Computed values

OsLi2CsBr8 [P-1] | r2SCAN+rVV10 shifted to the HSE06 gap | refractive index at long wavelengths 2.40 | electronic permittivity 5.75 | refractive index at 589 nm 1.69 | birefringence at long wavelengths 0.167 | birefringence at 589 nm 0.666 | onset of direct absorption at 1 per μm 1.32 eV
SnCr3Na3S8 [R-3m] | r2SCAN shifted to the HSE06 gap | refractive index at long wavelengths 2.59 | electronic permittivity 6.71 | refractive index at 589 nm 2.93 | birefringence at long wavelengths 0.315 | birefringence at 589 nm 0.552 | onset of direct absorption at 1 per μm 2.16 eV
wurtzite InAs [P63mc] | r2SCAN+rVV10 shifted to the HSE06 gap | refractive index at long wavelengths 3.38 | electronic permittivity 11.4 | refractive index at 589 nm 3.61 | birefringence at long wavelengths 0.015 | birefringence at 589 nm 0.030 | onset of direct absorption at 1 per μm 0.58 eV [expt.: InAs (F-43m): electronic permittivity = 11.74; InAs (zincblende, F-43m): refractive index = 3.52 (298 K)]
Cs3GeTe3 [C2/c] | r2SCAN+rVV10 shifted to the HSE06 gap | refractive index at long wavelengths 2.32 | electronic permittivity 5.39 | refractive index at 589 nm 2.81 | birefringence at long wavelengths 0.089 | birefringence at 589 nm 0.485 | onset of direct absorption at 1 per μm 1.94 eV
C10H8Ag3ClN2O4S2 [C2/c] | r2SCAN+rVV10 shifted to the HSE06 gap | refractive index at long wavelengths 1.97 | electronic permittivity 3.89 | refractive index at 589 nm 2.05 | birefringence at long wavelengths 0.325 | birefringence at 589 nm 0.392 | Abbe number 15
InK2CsO3 [C2/m] | r2SCAN shifted to the HSE06 gap | refractive index at long wavelengths 1.74 | electronic permittivity 3.04 | refractive index at 589 nm 1.79 | birefringence at long wavelengths 0.051 | birefringence at 589 nm 0.059 | Abbe number 22
ZrRb2Cl4F2 [C2/m] | r2SCAN+rVV10 shifted to the HSE06 gap | refractive index at long wavelengths 1.69 | electronic permittivity 2.87 | refractive index at 589 nm 1.72 | birefringence at long wavelengths 0.101 | birefringence at 589 nm 0.116 | Abbe number 37
ZnLiF4 [P2_1/c] | r2SCAN shifted to the HSE06 gap | refractive index at long wavelengths 2.19 | electronic permittivity 4.80 | refractive index at 589 nm 2.57 | birefringence at long wavelengths 0.262 | birefringence at 589 nm 0.663 | onset of direct absorption at 1 per μm 1.82 eV
AmFr2O3 [Cmc2_1] | r2SCAN shifted to the HSE06 gap | refractive index at long wavelengths 1.99 | electronic permittivity 3.96 | refractive index at 589 nm 2.13 | birefringence at long wavelengths 0.263 | birefringence at 589 nm 0.493 | onset of direct absorption at 1 per μm 2.05 eV
InBiNa2Br6 [R3] | r2SCAN shifted to the HSE06 gap with spin–orbit coupling | refractive index at long wavelengths 2.16 | electronic permittivity 4.65 | refractive index at 589 nm 2.57 | birefringence at long wavelengths 0.009 | birefringence at 589 nm 0.025 | onset of direct absorption at 1 per μm 1.93 eV
RbAcSiS4 [P21/m] | r2SCAN+rVV10 shifted to the HSE06 gap | refractive index at long wavelengths 2.11 | electronic permittivity 4.44 | refractive index at 589 nm 2.18 | birefringence at long wavelengths 0.057 | birefringence at 589 nm 0.067 | Abbe number 23
Cs3Ca2At2Br5 [I4/mmm] | r2SCAN shifted to the HSE06 gap with spin–orbit coupling | refractive index at long wavelengths 1.81 | electronic permittivity 3.29 | refractive index at 589 nm 1.86 | birefringence at long wavelengths 0.027 | birefringence at 589 nm 0.033 | Abbe number 22
CePb3Na2Se6 [C2/m] | r2SCAN+rVV10 shifted to the HSE06 gap | refractive index at long wavelengths 2.94 | electronic permittivity 8.66 | refractive index at 589 nm 3.65 | birefringence at long wavelengths 0.167 | birefringence at 589 nm 0.658 | onset of direct absorption at 1 per μm 1.81 eV
C16H14Ag2CuN6 [C2/c] | r2SCAN+rVV10 shifted to the HSE06 gap | refractive index at long wavelengths 1.73 | electronic permittivity 3.01 | refractive index at 589 nm 1.77 | birefringence at long wavelengths 0.213 | birefringence at 589 nm 0.242 | Abbe number 26
Cr2CaBaO8 [P-3m1] | r2SCAN shifted to the HSE06 gap | refractive index at long wavelengths 1.90 | electronic permittivity 3.61 | refractive index at 589 nm 1.97 | birefringence at long wavelengths 0.003 | birefringence at 589 nm 0.012 | Abbe number 19
SnAgAsS4 [Imma] | r2SCAN shifted to the HSE06 gap | refractive index at long wavelengths 3.12 | electronic permittivity 9.72 | refractive index at 589 nm 3.71 | birefringence at long wavelengths 0.059 | birefringence at 589 nm 0.043 | onset of direct absorption at 1 per μm 1.73 eV
Li3BaCrN3 [R-3] | r2SCAN shifted to the HSE06 gap | refractive index at long wavelengths 2.77 | electronic permittivity 7.68 | refractive index at 589 nm 3.03 | birefringence at long wavelengths 0.217 | birefringence at 589 nm 1.784 | onset of direct absorption at 1 per μm 1.58 eV
AlPt3RbO8 [Cm] | r2SCAN shifted to the HSE06 gap | refractive index at long wavelengths 2.38 | electronic permittivity 5.69 | refractive index at 589 nm 2.51 | birefringence at long wavelengths 0.187 | birefringence at 589 nm 0.210 | Abbe number 13
AgCl3 [R-3m] | r2SCAN+rVV10 shifted to the HSE06 gap | refractive index at long wavelengths 2.35 | electronic permittivity 5.51 | refractive index at 589 nm 2.73 | birefringence at long wavelengths 1.345 | birefringence at 589 nm 1.955 | onset of direct absorption at 1 per μm 2.16 eV
PaSnSe3 [P21/m] | r2SCAN+rVV10 shifted to the HSE06 gap | refractive index at long wavelengths 2.66 | electronic permittivity 7.06 | refractive index at 589 nm 2.80 | birefringence at long wavelengths 0.182 | birefringence at 589 nm 0.225 | onset of direct absorption at 1 per μm 1.77 eV
FrNa2NbS4 [I-42m] | r2SCAN+rVV10 shifted to the HSE06 gap | refractive index at long wavelengths 2.09 | electronic permittivity 4.38 | refractive index at 589 nm 2.22 | birefringence at long wavelengths 0.002 | birefringence at 589 nm 0.004 | Abbe number 11
Pb2I3Br [P6_3mc] | r2SCAN shifted to the HSE06 gap with spin–orbit coupling | refractive index at long wavelengths 2.50 | electronic permittivity 6.27 | refractive index at 589 nm 2.84 | birefringence at long wavelengths 0.093 | birefringence at 589 nm 0.214 | onset of direct absorption at 1 per μm 2.23 eV
K2ZrI2Cl4 [I4/mmm] | r2SCAN+rVV10 shifted to the HSE06 gap | refractive index at long wavelengths 1.90 | electronic permittivity 3.60 | refractive index at 589 nm 1.97 | birefringence at long wavelengths 0.084 | birefringence at 589 nm 0.110 | Abbe number 16
LiMgAsO4 [Cmcm] | r2SCAN shifted to the HSE06 gap | refractive index at long wavelengths 1.70 | electronic permittivity 2.90 | refractive index at 589 nm 1.72 | birefringence at long wavelengths 0.031 | birefringence at 589 nm 0.031 | Abbe number 59